crystal, space group, case, theory, remark, result
Ga3B3N5As, Cm, +1.6% uniaxial strain along [100], DFT-PBEsol, -, unit cell dimension a 13.28 Å; cell length b 2.973 Å; unit cell dimension c 7.033 Å; D_calc 4.771 g/cc; mean nearest-neighbour distance 1.644 Å; minimum first-shell distance around N 1.380 Å
PbBiFeTiO6, "Imm2, #44", -1.5% isotropic strain within the (100) plane, DFT-r2SCAN, -, unit cell dimension a 5.429 Å; cell length b 5.314 Å; unit cell dimension c 9.034 Å; D_calc 7.848 g/cc; mean nearest-neighbour distance 1.979 Å; minimum first-shell distance around Pb 2.515 Å
WTiO4, "P-421m, #113", +4.5% isotropic strain within the (001) plane, DFT-PBEsol, -, unit cell dimension a 4.977 Å; unit cell dimension c 5.515 Å; D_calc 7.190 g/cc; mean nearest-neighbour distance 1.987 Å; minimum first-shell distance around O 1.978 Å; longest O bond length in the first coordination shell 2.112 Å
Ta3SbO10, "Pm, #6", -, DFT-PBE, -, unit cell dimension a 3.882 Å; cell length b 3.877 Å; unit cell dimension c 13.15 Å; D_calc 6.921 g/cc; mean nearest-neighbour distance 1.943 Å; β angle of the conventional unit cell 90.71 deg
Ge3Si5C4, "P3m1, #156", external pressure of 3 GPa, DFT-PBE, "doubtful: the k-mesh, or the interpolation on it, may be too coarse", unit cell dimension a 3.396 Å; unit cell dimension c 17.42 Å; D_calc 3.878 g/cc; mean nearest-neighbour distance 1.997 Å; minimum first-shell distance around Si 1.871 Å; longest Si bond length in the first coordination shell 2.348 Å
In2AlAsSb2, "F222, #22", +3% isotropic strain within the (001) plane, DFT-PBEsol, -, unit cell dimension a 3.171 Å; cell length b 8.083 Å; unit cell dimension c 23.35 Å; D_calc 6.382 g/cc; mean nearest-neighbour distance 2.832 Å; minimum first-shell distance around Al 2.829 Å
Ba2ScTaO6, "Amm2, #38", uniaxial [010] strain of +0.5%, DFT-PBE, -, unit cell dimension a 8.380 Å; cell length b 5.906 Å; unit cell dimension c 5.886 Å; D_calc 6.801 g/cc; mean nearest-neighbour distance 2.166 Å; minimum first-shell distance around O 1.955 Å
Ag9InSnBi, "Amm2, #38", -, DFT-PBEsol, -, unit cell dimension a 4.181 Å; cell length b 5.975 Å; unit cell dimension c 17.81 Å; D_calc 10.55 g/cc; mean nearest-neighbour distance 2.904 Å; minimum first-shell distance around Ag 2.877 Å
LuRe4Al8, I4/mmm, at 4 GPa, DFT-PBEsol, -, unit cell dimension a 8.884 Å; unit cell dimension c 5.124 Å; D_calc 9.326 g/cc; mean nearest-neighbour distance 2.650 Å; average of the 10 shortest interatomic distances from the Re site 2.626 Å
TiAlNb5Ru7, "Amm2, #38", uniaxial [010] strain of +1%, DFT-PBE, -, unit cell dimension a 3.082 Å; cell length b 4.464 Å; unit cell dimension c 31.59 Å; D_calc 9.527 g/cc; mean nearest-neighbour distance 2.666 Å; minimum first-shell distance around Nb 2.635 Å
Ba2SrTi3O9, Pmm2, -0.5% uniaxial strain along [100], DFT-r2SCAN, -, unit cell dimension a 3.940 Å; cell length b 11.89 Å; unit cell dimension c 4.031 Å; D_calc 5.714 g/cc; mean nearest-neighbour distance 2.087 Å; minimum first-shell distance around Ba 2.780 Å
Ga5Al3Se8, "P3m1, #156", +2% isotropic strain within the (0001) plane, PBE+D3(BJ), -, unit cell dimension a 3.835 Å; unit cell dimension c 31.68 Å; D_calc 4.367 g/cc; mean nearest-neighbour distance 2.486 Å; minimum first-shell distance around Ga 2.453 Å; longest Ga bond length in the first coordination shell 2.505 Å